Simulation summary

When Ge2Te3 (C2/m) is calculated with r2SCAN+D4, the cell volume per atom is 36.2 A^3/atom.
When In9SnTe6 (I4/m) is calculated with r2SCAN+rVV10, the cell volume per atom is 30.0 A^3/atom.
We ran r2SCAN meta-GGA on interstitial Ag in wurtzite AlN (P63mc) (remark: may include the filling of a band, with the framework broken) and found that its single-atom silver binding energy in the host is -9.42 eV.
When Sn2Cs2ICl5 (Amm2) is calculated with G0W0@r2SCAN (with r2SCAN's spin-orbit coupling added), the theoretical spin-orbit-corrected G0W0 minimum direct gap is 2.17 eV and the theoretical offset of the smallest direct gap above the band gap in G0W0 with SOC is 0.00 eV.
We ran r2SCAN meta-GGA on Ga2Fe6B (P4/mmm) (elements: metals) and found that its minimum anti-site pair energy is 0.41 eV.
When TiMgO3 (R-3) is measured, the band gap is 3.7 eV (298 K). We ran DD-r2SCANH on ilmenite-type TiMgO3 and found that its theoretical band gap Eg is 6.18 eV.
We ran HSE06+D3 on CaB2C2 (I4/mcm) and found that its total magnetic moment per atom is 0.00 μ_B/atom.
When a Ru3V2Mg(001) slab (P4/mmm) is calculated with r2SCAN meta-GGA, the surface energy σ is 1.82 J/m^2.
We ran r2SCAN+rVV10 on Sn2GaSb (I-42d) and found that its elongation ratio of the Wulff shape is 1, its flatness of the Wulff polyhedron is 1.02, its Wulff-shape surface energy Σγ_hkl A_hkl/ΣA_hkl is 0.653 J/m^2, its formation energy ΔEf for a 5 nm crystallite is 0.145 eV per atom and its sphericity (Wulff construction) is 0.94.
When Pd8Tm3Sb4 (Fm-3m) is calculated with GGA-PBEsol, the heat of formation is -0.85 eV per atom.
We ran r2SCAN meta-GGA on Zr6MnY17O36 (P1) (remark: the magnetic order is undecided) and found that its total magnetic moment per atom is 0.10 μ_B/atom.
When a V5CAs3(10-11) slab (P63/mcm) is calculated with r2SCAN meta-GGA, the surface energy σ is 1.25 J/m^2.
We ran RPBE on a La10Sb3Te3(0001) slab (P-62m) and found that its RPBE-calculated hydrogen adsorption energy ΔE_H* is -1.22 eV, its RPBE-calculated chlorine adsorption energy ΔE_Cl* is -3.15 eV and its DFT-RPBE ΔΔE_ads(H − Cl) is 1.93 eV.
In experiments on BiFeO3 (R3c), the density is 8.31 g/cm³ (polycrystal, pycnometer). When rhombohedral BiFeO3 (R3c) is calculated with r2SCAN meta-GGA, the density is 8.34 g cm⁻³, the energy above the convex hull of competing phases is 8 meV per atom and the crystal binding energy relative to isolated atoms is 4.57 eV per atom.
When a calcite-type InBO3(10-14) slab is calculated with band alignment (HSE06, as a correction to r2SCAN+rVV10), the lower of the HSE06 electron and hole injection barriers from CdTe is 0.50 eV, the Ev(CdTe) − Ev (HSE06, lowest-energy facet) is 2.71 eV and the electron injection barrier from CdTe at the most stable face (HSE06) is 0.50 eV.
We ran r2SCAN+rVV10 on neutral V_{Te} in Na3SbTe3 (P213) and found that its vacancy-induced Δμ_tot is 0.00 μ_B.
When Ti2BiO6 (P-31m) is calculated with r2SCAN meta-GGA, the heat of formation is -2.57 eV per atom.
When a Sn7Be8CAs12P4(100) slab (P1) is calculated with r2SCAN meta-GGA (remark: may be polar), the surface energy σ is 0.84 J/m^2.
We ran r2SCAN meta-GGA on an α-ThSi2-type LaGe2(107) slab (I41/amd) and found that its surface energy σ is 0.65 J/m^2.
When Bi4GeTe7 (P-3m1) is calculated with r2SCAN+rVV10, the cell volume per atom is 33.6 A^3/atom.
We ran the study of adsorption in HSE06+D4 (starting from r2SCAN's structures) on a Cu2PS4(101) slab (I-42m) and found that its H* adsorption energy ΔE_ads (hybrid DFT, HSE06+D4) is -0.77 eV, its S* adsorption energy ΔE_ads (hybrid DFT, HSE06+D4) is 0.55 eV and its E_ads(H) − E_ads(S) (HSE06+D4) is -1.32 eV.
We ran r2SCAN+rVV10 on MgBF5 (C2/c) and found that its density is 2.75 g cm⁻³, its energy above the convex hull of competing phases is 17 meV per atom and its crystal binding energy relative to isolated atoms is 5.21 eV per atom.
We ran r2SCAN+rVV10 on CuY4Te3 (Cmmm) and found that its density is 6.00 g cm⁻³, its energy above the convex hull of competing phases is 50 meV per atom, its crystal binding energy relative to isolated atoms is 4.85 eV per atom and its density of states at the Fermi energy is 0.71 per eV per atom.
In the lab, CoTe2 (Pnnm) shows a formation enthalpy of -0.282 eV/atom (measured at 603-723 K, corrected to 298 K with estimated heat capacity change, emf cell). We ran r2SCAN+rVV10 on orthorhombic CoTe2 (Pnnm) and found that its heat of formation is -0.19 eV per atom.